Calculated properties

1. rhombohedral ZnNiO2 (space group R-3m), temperature: 300: r2SCAN+U 4-phonon to total scattering rate ratio τ_4ph⁻¹/τ_tot⁻¹ for heat-carrying modes (phonon BTE, r2SCAN+U, 300 K) 10.8 %, r2SCAN+U BTE phonon MFP at 50% thermal conductivity accumulation at room temperature 33.6 nm